Simulation summary

With r2SCAN+rVV10, we obtain for wolframite-type NiMoO4 a shear modulus of 55 GPa and a Young's modulus of 150 GPa.